Q: What does DFT-r2SCAN give for LaScGa (Pnma)?
A: The average La Bader charge is 1.03 e, the average Sc Bader charge is 1.26 e and the average Ga Bader charge is -2.29 e.

Q: What does DFT-r2SCAN give for Y₃Rh₉Sn₃Si₂ (P6̄2m)?
A: The average Y Bader charge is 1.75 e, the average Rh Bader charge is -0.89 e, the average Sn Bader charge is 0.49 e and the average Si Bader charge is 0.65 e.